First-principles data

single Br-for-Si substitution in the terminating Co/Si plane of CoSi(100), Br does not stay on-site when relaxed by BEEF-vdW on rescaled rev-vdW-DF2 geometries (remark: the same calculation in rev-vdW-DF2 missed its lab check on pure metals; the clean slab may be magnetic) => substitution energy (Br taken from gaseous HBr minus ½ H2, Si returned to solid Si) 0.16 eV
free pair of neutral hydrogen and fluorine atoms, lowest electronic state found, head-on collision, vs. center-of-mass energy by scalar-relativistic Hartree-Fock (remark: not checked against measurements) => distance of closest approach (at 1000 eV) 0.0824 Å
Si(100)-(2×1), with one F on each dimer atom, O atom (bonded to Mo) of intact adsorbed MoO2Cl2, coverage 0.85 per nm² by r²SCAN on r²SCAN+rVV10 geometries (remark: a bond of the surface opens) => Bader charge of O (ground state) -0.71 e
CH3C(CH2)C(CH2)CH2 adsorbed on Ru(10-15) by optB88-vdW//rev-vdW-DF2 (remark: the same calculation in rev-vdW-DF2 missed its lab check) => formation energy (against CH4(g) and H2(g)) 3.16 eV
In-Ga-O in the amorphous phase (In:Ga at. ratio 1:1), O atom (bonded to 3 In and 1 Ga; 3.48 Å from the defect) at interstitial H (charge +1; as a hydroxyl; nearest metals Ga at 2.5 Å, Ga at 2.7 Å, In at 2.7 Å, In at 2.7 Å and Ga at 2.8 Å) by LAK on r²SCAN geometries (remark: such values missed their lab check; a learned potential made the glass; the sign means little, as η is near 1) => quadrupole coupling C_Q of ¹⁷O -2.93 MHz
threefold-coordinated C atom (Si_3≡C•) near the interface of SiO2 on polar 4H-SiC faces, 0.8 Å into the 4H-SiC from interface 2, the C face, (000-1), of 4H-SiC against SiO2, total charge 0, reaction: C• + H2O → C-OH + H by DFT-r2SCAN (remark: one path at one site in one model; not checked against measurements) => energy of the initial state relative to the neutral dangling bond alone and H2O in the gas 0.32 eV, energy of the transition state relative to the neutral dangling bond alone and H2O in the gas 2.67 eV, energy of the final state relative to the neutral dangling bond alone and H2O in the gas 1.98 eV
an interstitial O2 molecule in amorphous In-Ga-Zn oxide (In:Ga:Zn = 4:2:3), mean over sites beside voids by DFT-HSE06 (remark: a learned potential made the glass; not checked against measurements, and a related check on crystals missed) => effective correlation energy U 0.51 eV
pristine Mo(110), ordered monolayer of the thiol C6H5F9S (R-SH → RS* + ½ H2, R = 1H,1H,2H,2H-perfluorohexyl), grafting density 3.58 molecules/nm², 1 per simulation cell by BEEF-vdW on rev-vdW-DF2 geometries (remark: this kind of calculation missed its lab check; such changes were mostly too negative) => change in work function on coating 0.25 eV
free pair of neutral indium and bismuth atoms, lowest-energy state found, μ > 0 for Bi(δ+) polarity by scalar-relativistic r²SCAN => dipole moment (0.9 Å apart) -1.86 D, dipole moment (1 Å apart) -0.95 D, dipole moment (1.1 Å apart) 0.07 D, dipole moment (1.2 Å apart) 0.17 D, dipole moment (1.3 Å apart) -0.01 D, dipole moment (1.4 Å apart) -0.27 D
bare W(110), N atom (in C2H6N; bonded to 2 C, and to 2 W of the surface) of reacted Ta(NMe2)5 (split into C8H24N4Ta (on W) and C2H6N (on W)), coverage 0.88 per nm² by RPBE ΔSCF on r²SCAN+rVV10 geometries (remark: its lab check passed, but had no case like this; other products may be lower) => core-level N 1s binding energy (from the Fermi level, calibrated to one measured line) 398.97 eV
SiO2 on Si(111), Si dangling bond (backed by three Si, a centre of the Pb family) near the interface, 0.9 Å into the Si from interface 2 by DFT-HSE06 (remark: one site in one model; this method missed its lab check) => isotropic Si-29 hyperfine coupling of the atom with the most spin (charge state 0) -270.5 MHz
pristine Ir(111), N atom (bonded to 2 C and Zr, and to Ir of the surface; one of 2 alike) of intact adsorbed Zr(NMe2)4, coverage = 0.98/nm2 by RPBE ΔSCF on r²SCAN+rVV10 geometries (remark: not checked against measurements) => core-level N 1s binding-energy shift (relative to N bonded to 2 C and Zr in gaseous Zr(NMe2)4, after adding the adsorbate-free surface's work function) 0.56 eV
gaseous GeH2(OMe)2, name: dimethoxygermane by PBE0-D3(BJ)//ωB97X-D3(BJ) (remark: not checked against measurements) => vertical ionization energy 9.87 eV, adiabatic ionization energy 9.33 eV
Mn adatom on a free-standing graphene monolayer with one missing C atom by RPBE on r²SCAN+rVV10 geometries (remark: the same calculation in r2SCAN+rVV10 missed its lab check) => binding energy (at its deepest site, against the free atom, positive if bound) 5.48 eV, energy relative to the free atom (at the transition state for passing through) -2.62 eV, energy relative to an adatom on the pristine sheet (at its deepest site) -5.72 eV, energy relative to an adatom on the pristine sheet (at the transition state for passing through) -2.86 eV
pristine Ni(111), ordered monolayer of the thiol C2H6S (R-SH → RS* + ½ H2, R = ethyl) by BEEF-vdW on rev-vdW-DF2 geometries (remark: this kind of calculation missed its lab check) => packing density with the lowest energy per molecule (out of 3.85, 4.81 and 5.5) 5.50 molecules/nm²
a-Al2O3 (7.2 OH/nm²), reaction tBuCOOH → O2CtBu* + H* (by O-H scission; tBuCOOH = pivalic acid), 1.11 nm² supercell by rev-vdW-DF2//r²SCAN+rVV10 (remark: r2SCAN+rVV10 missed its lab check on barriers; one patch of a glass that a learned potential made; the slab has a lower form) => transition-state energy (relative to the separated reactants) -1.11 eV
amorphous In-Zn oxide (In:Zn = 1:1), O atom (bonded to 3 In and 1 Zn at 1.94 to 2.19 Å), defect-free, quenched sample 3 by DFT-r2SCAN (remark: such values missed their lab check; a learned potential made the glass) => quadrupole coupling C_Q of ¹⁷O 2.25 MHz, field-gradient asymmetry η 0.49
the second intermediate in the aqueous cleavage of the Si-O bond of Si(OH)F2-OH by HF, 3 further explicit waters, etchant at 1 mol/L, associative path; at this point: adduct by B3LYP-D4/C-PCM => Si-O distance (bond to the leaving group) 1.721 Å
slab model of the orthorhombic Pca21 ZrO2 (111) surface (free-standing, 10 cation layers), c as the polar axis, unpassivated by r²SCAN+rVV10 (remark: not checked against measurements) => energy of the crystal that it was cut from relative to the bulk monoclinic (P21/c) phase 34.8 meV per cation, vacuum level at the polarization's positive face minus that at its negative face -3.30 eV
gas-phase reaction SiH3Et → SiH4 + C2H4 by PBE0-D3(BJ) (remark: not checked against measurements) => reaction enthalpy at 298 K 137.8 kJ/mol, reaction entropy at 298 K and 1 bar 126 J/(mol K)
H_ad–Ti_Mo complex, free-standing 2H-phase MoS2 single layer by DFT-HSE06 (remark: the same atoms are lower as another defect; not checked against measurements) => binding energy (positive if they attract) (between neutral defects) 1.57 eV
substitutional rhenium on the tungsten sublattice of an unsupported 2H-WSe2 monolayer at 2% tensile biaxial strain by dielectric-dependent range-separated hybrid r²SCAN (remark: such values missed their lab check) => transition level above valence band (+1/0) 1.35 eV, transition level below conduction band (+1/0) 0.94 eV, transition level relative to the vacuum level (+1/0) -4.49 eV, transition level above valence band (0/-1) 2.17 eV, transition level below conduction band (0/-1) 0.11 eV, transition level relative to the vacuum level (0/-1) -3.67 eV
a free-standing (-101) film of 8 cation layers cut from monoclinic (P21/c) Hf0.5Zr0.5O2, Hf and Zr in alternate planes, with 1 NH3 taken up on each face per 35 Å² cell by one-shot HSE06 on r²SCAN+rVV10 orbitals and geometries (remark: not checked against measurements; sensitive to the arrangement of H; the k-mesh can miss a band edge) => ionisation energy (mean of both faces) 5.16 eV
gas-phase reaction Hf(OtBu)4 + NH3 → Hf(NH2)(OtBu)3 + tBuOH by r²SCAN-D4//PBE0-D3(BJ) (remark: not checked against measurements; the saddle lies below the separated products; the barrier from the reactants' complex may be much higher) => activation enthalpy at 298 K (one step, from separated reactants) 25.1 kJ/mol
O vacancy in the vicinity of the a-InGaZnO4/a-SiO2 interface (model no. 2), 1.2 Å into the amorphous InGaZnO4 from interface 1, total charge 0, reaction: the O vacancy + H2 → 2 H on its cations by RPBE + transition-state theory with a kT/h prefactor (remark: one path at one site in one model; not checked against measurements) => log10 of the zero-point-corrected forward rate per second (at 125 °C) 0.8, log10 of the zero-point-corrected forward rate per second (at 400 °C) 6.0
monoclinic HfO2 in P21/c, N–Sn defect pair (N_i–Sn_Hf), charge +2, C1 symmetry, local vibrational mode: the 2nd highest of 2, an asymmetric O-N-O stretch by PBEsol at r²SCAN's lattice (remark: its lab check passed, but had no case like this) => harmonic wavenumber 934 cm-1
loss of Cl⁻ from GaCl3(PH3) on gas-phase electron attachment to leave neutral GaCl2(PH3) by r²SCAN-D4//ωB97X-D3(BJ) (remark: not checked against measurements) => thermochemical threshold energy at 0 K 0.70 eV
γ-MoNi3, averaged over crystallographic orientations, no grain boundaries, Fuchs-Sondheimer p = 0, b > a by RPBE + a Boltzmann size-effect model (remark: not checked against measurements; its bulk resistivity comes from a calculation that missed its lab check) => square-wire resistivity at 295 K (5 nm wide) 85.7 μΩ cm, square-wire resistivity at 295 K (10 nm wide) 62.7 μΩ cm, square-wire resistivity at 295 K (20 nm wide) 51.5 μΩ cm, square-wire resistivity at 295 K (50 nm wide) 45.2 μΩ cm
W2N in I41/amd, randomly placed N vacancies, 6.2 per 100 lattice sites, or 19% of the N sites by DFT-PBEsol => density of states at the Fermi level 0.47 states/(eV atom)
In-Zn-O in the amorphous phase (In:Zn at. ratio 1:3), O atom (neighbours In at 2.16 Å (which has 6 O), In at 2.16 Å (6 O), In at 2.18 Å (5 O), In at 2.32 Å (6 O)), sample 1, generated by quenching, no defect introduced, smeared by 1 eV, energy axis anchored to the peak position measured for ZnO by r²SCAN with a full core hole (remark: not checked against measurements; a learned potential made the glass) => peak cross-section of the O K-edge absorption (1st of 3 peaks) 0.97 Mb, peak cross-section of the O K-edge absorption (2nd of 3 peaks) 0.78 Mb, peak cross-section of the O K-edge absorption (3rd of 3 peaks) 0.38 Mb
the reaction Ti(CH3)Cp2* → Ti(CH3)(Cp)* + (Cp)* on Si-terminated C54-TiSi2(111) by RPBE//rev-vdW-DF2 (remark: this method puts whole depositions too far uphill; the surface itself rearranges) => reaction energy (each species adsorbed separately) 0.46 eV
gaseous BF3(OH2), name: aquatrifluoroboron by ωB97X-D3(BJ) => largest F-B-O angle 102 degrees